formula, space group, method, volume [Å³ per atom]
WTi3SSe7, "P3m1, No. 156", rVV10, 22.1